With SCAN+rVV10, we obtain for NiWO4 (space group P2/c) (+1.5% biaxial strain in the (010) plane) (remark: not the ground state) a magnetic moment of 0.33 μB per atom. Calculations on Ba2RuZnO6 (space group Fm-3m, #225) (-1% uniaxial strain along [111]) with v2-sregTM (remark: not the ground state) yield a magnetic moment of 0.20 μB per atom. Calculations on GeCu2O4 (space group Fddd, #70) (-1% biaxial strain in the (110) plane) with r²SCAN+D3(BJ)-ATM yield a magnetic moment of 0.00 μB per atom. Calculations on manganese diantimonide (space group Pnnm, #58) with r2SCAN yield a magnetic moment of 0.68 μB per atom. With MS-PBEl, we obtain for RuCo2GeSi2 (space group P4mm) a magnetic moment of 0.30 μB per atom. Calculations on AgMnO2 (space group P2/c, #13) (on the lattice of NaMnO2) with HSE06 yield a magnetic moment of 0.00 μB per atom. With HSE06+D3(BJ), we obtain for V3MoS5Se3 (space group P3m1, #156) (on the lattice of W3MoS5Se3) a magnetic moment of 0.25 μB per atom. Calculations on Cu2SiO4 (space group I-42d, #122) with HSE03 yield a magnetic moment of 0.29 μB per atom. Calculations on NiAl2S4 (space group C2/m, #12) (on the lattice of NiGa2S4) with rVV10 yield a magnetic moment of 0.00 μB per atom. With r²SCAN+rVV10, we obtain for FeRhCoSi (space group F-43m) a magnetic moment of 1.40 μB per atom. Calculations on C38-type manganese aluminum germanide (+1% biaxial strain in the (110) plane) with r²SCAN+rVV10 yield a magnetic moment of 0.79 μB per atom. Experimentally, unstrained MnAlGe (Cu2Sb type, P4/nmm) has a saturation moment per atom of 0.567 μB (spontaneous moment). Calculations on Co8Sn (space group I4/mmm, #139) with SOGGA yield a magnetic moment of 1.25 μB per atom. Calculations on Fe2As2O7 (space group C2/m, #12) with HSEsol yield a magnetic moment of 0.73 μB per atom. Calculations on Mn4FeGa (space group C2/m, #12) with HSEsol yield a magnetic moment of 3.19 μB per atom. Calculations on CoPt8 (space group I4/mmm, #139) (at 15 GPa) with r2SCAN (remark: doubtful: two programs disagree under PBEsol) yield a magnetic moment of 0.44 μB per atom. Calculations on iron platinum (space group Amm2, #38) with LDA yield a magnetic moment of 1.63 μB per atom. Measurements on FePt (L1_0, P4/mmm) find a saturation moment per atom of 1.7 μB (approximate value, magnetometry). Calculations on La2Mn2O3Te2 (space group I4/mmm, #139) (-0.8% biaxial strain in the (100) plane) with r2SCAN yield a magnetic moment of 0.00 μB per atom. With PBEsol, we obtain for CoRu3Ni4 (space group P4/mmm) (on the lattice of CoPt3Ni4) a magnetic moment of 0.32 μB per atom. Calculations on ZrFePt2 (space group C2/m) with SCAN+rVV10 yield a magnetic moment of 0.54 μB per atom. Calculations on MnWO4 (space group P-1) (on the lattice of CuWO4) with r2SCAN (remark: doubtful: two programs disagree under PBEsol) yield a magnetic moment of 0.83 μB per atom. With SCAN, we obtain for WFe2Ni (space group P4/mmm) (at 2.5 GPa) a magnetic moment of 0.49 μB per atom. Calculations on TaRuNiCu (space group Pmmm, #47) (on the lattice of TaRuPtCu) with LDA (VWN) yield a magnetic moment of 0.00 μB per atom. With MS1, we obtain for Ti3AuN (space group Pm-3m) (+3% biaxial strain in the (001) plane, other dimensions held) a magnetic moment of 0.22 μB per atom. Calculations on Fe2Ga2Ge (space group C2/m) with HSE06 (remark: not the ground state) yield a magnetic moment of 1.03 μB per atom. With revTPSS, we obtain for PdNi2Al (space group P4/mmm, #123) (at 2.5 GPa) a magnetic moment of 0.18 μB per atom. With PBEsol+U, we obtain for GdCoGe3 (space group Fmm2, #42) a magnetic moment of 1.41 μB per atom. With LDA, we obtain for Cu2MoBr6 (space group R-3, #148) (-1.2% biaxial strain in the (0001) plane) a magnetic moment of 0.22 μB per atom. With r²SCAN+rVV10, we obtain for Zr2MnFeRu4 (space group I4/mmm, #139) a magnetic moment of 0.96 μB per atom. With r²SCANh, we obtain for calcium ferrate(VI) (space group I4_1/a, #88) a magnetic moment of 0.00 μB per atom. Calculations on Co2Ni3Cu (space group P4/mmm, #123) with r2SCAN yield a magnetic moment of 0.94 μB per atom. Calculations on Heusler MnCo2Sb (space group Fm-3m) with TM yield a magnetic moment of 1.50 μB per atom. With PBEsol, we obtain for Cu4MnSe4 (space group I-42m, #121) (at 4 GPa) a magnetic moment of 0.33 μB per atom.